With r2SCAN with HSE06 band edges, we obtain for N on O's site in Ti3W(PO4)6 (R3) (site 9b at 0.18 0.72 0.83) a unpaired electrons (charge +1) of 2, a unpaired electrons (charge 0) of 1 and a unpaired electrons (charge -1) of 0.00.
Calculations on 3R-MoSeS (R3m) with r2SCAN+rVV10 yield a volume of 19.3 Å³ per atom.
With HSE, we obtain for the (11-20) surface of Zn3GaAlSe6 (R3) (ending in Zn over Zn2Se3, from the bulk band edges) an ionization energy of 6.42 eV.
Calculations on the barium lanthanum cobalt oxide Ba2La2Co4O11 (P2/m) with r2SCAN+U yield a magnetic moment of 0.00 μB per atom.
Calculations on a (010)-oriented surface of LaMgFe2Al7 intermetallic (Pbam) (Al termination above LaAl2) with r²SCAN yield a tensile surface stress averaged over directions of 0.6 N/m.
Calculations on Ba as a dilute alloying solute in L10 iron platinum with r²SCAN (remark: it replaces Fe; with a chemical potential of -0.43 eV for the replaced atom) yield a heat of solution from its element of 3.27 eV.
Calculations on a Sn substitutional on Sb in CuS5Sb2Sc (Cmc21) (position 4a, x/a = 0, y/b = 0.35, z/c = 0.78) with r2SCAN+rVV10 with HSE06 band edges yield a transition level above valence band (0/-1) of 0.03 eV and a transition level below conduction band (0/-1) of 1.55 eV.
With HSE, we obtain for a complex of a vacant N site and a Hf substitutional on Al in w-aluminum nitride a net spin moment (charge +3) of 1 μB, a net spin moment (charge +2) of 0 μB, a net spin moment (charge +1) of 1 μB, a net spin moment (charge 0) of 2 μB, a net spin moment (charge -1) of 1 μB and a net spin moment (charge -2) of 0 μB.
With PBE0, we obtain for a silicon–oxygen divacancy in zircon-type hafnium silicate (remark: v_O–v_Si(+2) can rearrange into a lower defect; the host may rearrange around v_O–v_Si(+2); v_O–v_Si can rearrange into a lower defect; v_Si(0) can rearrange into a lower defect; v_Si can rearrange into a lower defect) a binding energy (positive if they attract) (v_O(+2) + v_Si(0) → v_O–v_Si(+2)) of 3.53 eV.
With r²SCAN, we obtain for a (110)-oriented surface of lutetium bismuth oxide LuBiO4 (C2/c) (O termination above Bi) an outer atoms move out from slab middle (O) of -0.70 Å.
Calculations on a (10-10)-oriented surface of lead bismuth telluride Pb2Bi2Te5 (P-3m1) (a half-occupied layer of Pb2Te termination above BiTe2) with r2SCAN+rVV10 yield a work function of 4.38 eV.
With r²SCAN, we obtain for a (001)-oriented surface of titanium tantalum silicide Ti3Ta3Si4 (Amm2) (Ti2Si2 termination above Si and, on the other side, Si termination above Ti) a mean surface energy of 2.66 J/m² and a mean tensile surface stress averaged over directions of 2.1 N/m.
Calculations on interstitial Ti in sphalerite zinc selenide with r2SCAN with HSE06 band edges (remark: further charges may be stable) yield a unpaired electrons (charge +4) of 0.00, a unpaired electrons (charge +3) of 1, a unpaired electrons (charge +2) of 2 and a unpaired electrons (charge +1) of 3.
Calculations on CuOPdSe (211) (P4/nmm) (PdO termination above 2 Cu) with r²SCAN yield a work function of 4.91 eV.
Calculations on an Al substitutional on Ge in GeInLaS4 (P21) (at the allowed chemical potentials that minimize its formation energy) with r2SCAN+rVV10 with HSE06 band edges yield a formation energy with Fermi level in mid gap of 0.10 eV.
With r2SCAN with HSE06 band edges, we obtain for C on O's site in calcite-type InBO3 (R-3c) (in the growth that favours it most) (remark: further charges may be stable) a formation energy with Fermi level at valence band top (charge -2) of 12.53 eV.
With r2SCAN+rVV10, we obtain for C9H4FeN2O4 (10-3) (P21/c) (O (out of ON) termination above H, C (out of FeC2ON), a half-occupied layer of C4O2H2, FeCON (out of FeC2ON), C2OH, ON, C6H2, N (out of ON) and C2OH, from the bulk band edges) an electron affinity of 3.67 eV.
Calculations on a neutral vacant Ca site in calcium cobalt phosphide Ca2Co12P7 (P-6) (Wyckoff position 1a at (0, 0, 0), Ca-rich limit) with r²SCAN yield a formation energy of 2.90 eV.
With r²SCAN, we obtain for Heusler Co2MnSb (111) (Fm-3m) (a half-occupied layer of Mn termination above Co) a work function of 3.72 eV.
Calculations on a N substitutional on O in GeO6Si2 (C2/c) (8f site at (0.11, 0.3, 0.15), most favorable growth conditions for the defect) with r2SCAN with HSE06 band edges (remark: further charges may be stable) yield a formation energy with Fermi level in mid gap of 3.12 eV.
Calculations on a Mg substitutional on Al in monoclinic aluminum niobate with HSE yield a transition level above valence band (+1/-1) of 0.89 eV and a transition level below conduction band (+1/-1) of 4.23 eV.
Calculations on Zr on Bi's site in Bi6SeO12 (R-3) (in equilibrium with the phases into which the crystal would decompose) with r2SCAN with HSE06 band edges yield a formation energy with Fermi level at valence band top (charge +1) of -0.61 eV and a formation energy with Fermi level at valence band top (charge -1) of 1.86 eV.
With r²SCAN, we obtain for a (001)-oriented surface of barium magnesium fluoride Ba6Mg7F26 (Immm) (Mg termination above 4 F and 3 Ba, from the bulk band edges) an electron affinity of 0.21 eV.
Calculations on a Cl substitutional on O in CdN3O6Tl (R3) (on the 9b lattice site at 0.0, 0.77, 0.29) with HSE yield a transition level above valence band (+1/0) of 0.94 eV, a transition level below conduction band (+1/0) of 2.92 eV, a transition level above valence band (0/-1) of 2.19 eV and a transition level below conduction band (0/-1) of 1.67 eV.
With r²SCAN, we obtain for a (110)-oriented surface of Ta3W intermetallic (Cmmm) (a half-occupied layer of TaW termination above 2 Ta) an outer atoms move out from slab middle (Ta) of -0.19 Å and an outer atoms move out from slab middle (W) of -0.35 Å.
Calculations on a complex of a Li substitutional on Mg and a Ga substitutional on Mg in rock-salt magnesium oxide with HSE (remark: shallow levels aren't counted) yield a highest stable charge of 1 e and a lowest stable charge of -2 e.
Calculations on the magnesium beryllium sulfide MgBeS2 (I-42d) with r2SCAN with HSE06 band edges yield a p type limit above valence band of 0.19 eV and a n type limit below conduction band of 0.14 eV.
With r2SCAN with HSE06 band edges, we obtain for interstitial H in manganese aluminum silicide MnAlSi (I4mm) (at the allowed chemical potentials that minimize its formation energy) a formation energy with Fermi level at valence band top (charge +1) of 0.42 eV and a formation energy with Fermi level at valence band top (charge 0) of 1.86 eV.
Calculations on Ni on Ge's site in zinc-blende GeSi (F-43m) (in the growth that favours it most) with r2SCAN with HSE06 band edges (remark: further charges may be stable) yield a formation energy with Fermi level in mid gap of 2.35 eV.
With HSE, we obtain for a disordered solid solution of CuAgO (Pn-3m) (remark: The cell didn't keep the structure that is given, since it was strained by 7%, so its values are those of a distorted form) a computed band gap of 1.40 eV.
With HSE, we obtain for 2H-molybdenum diselenide (0001) (Se termination above Mo, from the bulk band edges) an ionization energy of 5.37 eV.
With r2SCAN+rVV10, we obtain for IrBr3 (C2/m) a computed layer band gap of 2.14 eV, a computed layer least direct gap of 2.19 eV and a computed layer band gap with spin-orbit coupling of 2.00 eV.